Simulation summary

We ran DFT-r2SCAN on an H atom (neighbours In at 1.85 Å (which has 4 O), In at 2.09 Å (5 O); nearest O at 2.94 and 2.97 Å) at an O vacancy holding two H (charge 0; as two H on metals; the missing O was bonded to 4 In; nearest metals In at 1.9 Å, In at 2.4 Å, In at 2.6 Å, In at 3.5 Å and In at 3.6 Å) in amorphous In-Ga-Zn oxide (In:Ga:Zn = 2:1:1) (remark: such values missed their lab check, which had only other elements; a learned potential made the glass; includes a lasting rearrangement of the glass) and found that its quadrupole coupling C_Q of ²H is 0.052 MHz and its field-gradient asymmetry η is 0.15.
When an H atom (neighbours Zn at 1.64 Å (which has 3 O), In at 2.12 Å (4 O), Zn at 2.13 Å (4 O); nearest O at 2.48 and 2.61 Å) at interstitial H (charge -1; as H on metal; nearest metals Zn at 1.6 Å, In at 2.1 Å, Zn at 2.1 Å, Ga at 3.0 Å and In at 3.2 Å) in low-density a-InGaZnO4 (ρ = 4.75 g/cm³) is calculated with HSE06 on r2SCAN geometries (remark: such values missed their lab check, which had only other elements; a learned potential made the glass; usually not the lowest form at this charge), the quadrupole coupling C_Q of ²H is 0.051 MHz and the field-gradient asymmetry η is 0.60.
We ran DFT-r2SCAN on an H atom (neighbours Ga at 1.56 Å (which has 3 O), Zn at 1.93 Å (4 O); nearest O at 2.23 and 2.34 Å) at interstitial H (charge -1; as H on metal; nearest metals Ga at 1.6 Å, Zn at 1.9 Å, Zn at 2.3 Å, In at 3.0 Å and Zn at 3.2 Å) in amorphous phase of In-Ga-Zn-O with 1:1:2 cation stoichiometry (remark: such values missed their lab check, which had only other elements; a learned potential made the glass; usually not the lowest form at this charge; includes a lasting rearrangement of the glass) and found that its quadrupole coupling C_Q of ²H is 0.084 MHz and its field-gradient asymmetry η is 0.06.
We ran LAK on r2SCAN geometries on an H atom (neighbours In at 1.74 Å (which has 4 O); nearest O at 2.53 and 2.82 Å) at interstitial H (charge -1; as H on metal; nearest metals In at 1.7 Å, Ga at 2.9 Å, In at 3.0 Å, In at 3.4 Å and In at 3.4 Å) in amorphous phase of In-Ga-Zn-O with 3:1:2 cation stoichiometry (remark: such values missed their lab check, which had only other elements; a learned potential made the glass; usually not the lowest form at this charge) and found that its quadrupole coupling C_Q of ²H is 0.062 MHz and its field-gradient asymmetry η is 0.07.
When an H atom (of a hydroxyl; nearest O at 0.982 and 1.95 Å; its O has Zn at 2.02 Å (which has 4 O), Zn at 2.09 Å (4 O), In at 2.27 Å (5 O)) at an O vacancy holding two H (charge +2; as one H on metal and a hydroxyl; the missing O was bonded to 1 In and 3 Zn; nearest metals Zn at 1.9 Å, Zn at 2.0 Å, Zn at 2.4 Å, In at 2.6 Å and Ga at 3.1 Å) in amorphous phase of In-Ga-Zn-O with 1:1:4 cation stoichiometry is calculated with DFT-r2SCAN (remark: such values missed their lab check, which had only other elements; a learned potential made the glass), the quadrupole coupling C_Q of ²H is 0.246 MHz and the field-gradient asymmetry η is 0.03.
When an H atom (neighbours In at 1.88 Å (which has 5 O), In at 2.07 Å (5 O); nearest O at 2.62 and 2.75 Å) at an O vacancy holding two H (charge 0; as two H on metals; the missing O was bonded to 1 In and 2 Zn; nearest metals Zn at 2.2 Å, In at 2.2 Å, Zn at 2.4 Å, In at 2.9 Å and Zn at 3.2 Å) in amorphous phase of In-Ga-Zn-O with 2:1:3 cation stoichiometry is calculated with DFT-r2SCAN (remark: such values missed their lab check, which had only other elements; a learned potential made the glass), the quadrupole coupling C_Q of ²H is 0.033 MHz and the field-gradient asymmetry η is 0.83.
When an H atom (of a hydroxyl; nearest O at 0.975 and 1.88 Å; its O has In at 2.18 Å (which has 6 O), In at 2.24 Å (6 O), In at 2.61 Å (5 O)) at interstitial H (charge -1; as a hydroxyl; nearest metals In at 2.4 Å, In at 2.5 Å, Ga at 2.8 Å, In at 2.9 Å and In at 3.0 Å) in a-InGaO (In:Ga = 1:1) is calculated with HSE06 on r2SCAN geometries (remark: such values missed their lab check, which had only other elements; a learned potential made the glass; it may ionize in a larger cell; metals trap two of the electrons, and in HSE06 such forms are almost never as stable as charge +1; includes a lasting rearrangement of the glass), the quadrupole coupling C_Q of ²H is 0.268 MHz and the field-gradient asymmetry η is 0.10.
When an H atom (neighbours In at 1.77 Å (which has 4 O), In at 2.05 Å (5 O); nearest O at 2.62 and 2.76 Å) at interstitial H (charge -1; as H on metal; nearest metals In at 1.8 Å, In at 2.0 Å, Ga at 3.3 Å, Ga at 3.4 Å and Ga at 3.5 Å) in amorphous In-Ga oxide (In:Ga = 3:1) is calculated with LAK on r2SCAN geometries (remark: such values missed their lab check, which had only other elements; a learned potential made the glass; usually not the lowest form at this charge; includes a lasting rearrangement of the glass), the quadrupole coupling C_Q of ²H is 0.058 MHz and the field-gradient asymmetry η is 0.44.
We ran LAK on r2SCAN geometries on an H atom (neighbours In at 1.92 Å (which has 5 O), In at 2.15 Å (4 O); nearest O at 2.70 and 2.76 Å) at an O vacancy holding one H (charge +1; as H on metal; the missing O was bonded to 2 In, 1 Ga and 1 Zn; nearest metals In at 2.1 Å, Zn at 2.2 Å, In at 2.2 Å, Ga at 2.4 Å and In at 3.6 Å) in amorphous In-Ga-Zn oxide (In:Ga:Zn = 10:1:1) (remark: such values missed their lab check, which had only other elements; a learned potential made the glass) and found that its quadrupole coupling C_Q of ²H is 0.030 MHz and its field-gradient asymmetry η is 0.67.
When an H atom (of a hydroxyl; nearest O at 0.970 and 2.30 Å; its O has Zn at 2.02 Å (which has 4 O), In at 2.29 Å (6 O), Zn at 2.32 Å (5 O)) at interstitial H (charge +1; as a hydroxyl; nearest metals Zn at 2.3 Å, Zn at 2.6 Å, Zn at 2.7 Å, In at 2.8 Å and In at 2.8 Å) in amorphous phase of In-Ga-Zn-O with 4:2:3 cation stoichiometry is calculated with HSE06 on r2SCAN geometries (remark: such values missed their lab check, which had only other elements; a learned potential made the glass), the quadrupole coupling C_Q of ²H is 0.293 MHz and the field-gradient asymmetry η is 0.08.
We ran HSE06 on r2SCAN geometries on an H atom (of a hydroxyl; nearest O at 1.012 and 1.59 Å; its O has In at 2.20 Å (which has 5 O), In at 2.23 Å (6 O), In at 2.25 Å (6 O)) at an O vacancy holding two H (charge +2; as one H on metal and a hydroxyl; the missing O was bonded to 4 In; nearest metals In at 2.1 Å, In at 2.2 Å, In at 2.3 Å, In at 2.6 Å and In at 3.6 Å) in amorphous In-Ga oxide (In:Ga = 2:1) (remark: such values missed their lab check, which had only other elements; a learned potential made the glass) and found that its quadrupole coupling C_Q of ²H is 0.169 MHz and its field-gradient asymmetry η is 0.09.
We ran HSE06 on r2SCAN geometries on an H atom (of a hydroxyl; nearest O at 0.983 and 1.88 Å; its O has In at 2.18 Å (which has 6 O), In at 2.20 Å (5 O), Zn at 2.33 Å (5 O)) at interstitial H (charge +1; as a hydroxyl; nearest metals In at 2.5 Å, In at 2.7 Å, Zn at 2.8 Å, In at 2.9 Å and In at 3.0 Å) in amorphous phase of In-Ga-Zn-O with 5:1:3 cation stoichiometry (remark: such values missed their lab check, which had only other elements; a learned potential made the glass) and found that its quadrupole coupling C_Q of ²H is 0.244 MHz and its field-gradient asymmetry η is 0.02.
When an H atom (neighbours Zn at 1.71 Å (which has 3 O), Zn at 1.74 Å (4 O), In at 2.35 Å (3 O); nearest O at 2.82 and 2.83 Å) at an O vacancy holding one H (charge -1; as H on metal; the missing O was bonded to 1 In and 3 Zn; nearest metals Zn at 1.8 Å, Zn at 2.1 Å, In at 2.2 Å, Zn at 2.4 Å and Zn at 3.3 Å) in a-InZnO (In:Zn = 1:1) is calculated with HSE06 on r2SCAN geometries (remark: such values missed their lab check, which had only other elements; a learned potential made the glass; it may ionize in a larger cell; metals trap two of the electrons, and in HSE06 such forms are almost never as stable as charge +1), the quadrupole coupling C_Q of ²H is 0.046 MHz and the field-gradient asymmetry η is 0.77.
We ran LAK on r2SCAN geometries on an H atom (neighbours In at 1.72 Å (which has 4 O); nearest O at 2.47 and 2.56 Å) at an O vacancy holding two H (charge 0; as two H on metals; the missing O was bonded to 1 In, 1 Ga and 2 Zn; nearest metals Ga at 1.8 Å, Zn at 1.8 Å, Zn at 2.5 Å, In at 2.9 Å and Zn at 3.5 Å) in amorphous phase of In-Ga-Zn-O with 1:3:6 cation stoichiometry (remark: such values missed their lab check, which had only other elements; a learned potential made the glass; includes a lasting rearrangement of the glass) and found that its quadrupole coupling C_Q of ²H is 0.065 MHz and its field-gradient asymmetry η is 0.05.